We ran r2SCAN on Zn$_{3}$Ni$_{2}$Ca in P6/mmm and found that its shear elastic modulus is 40 GPa and its Young's modulus is 105 GPa.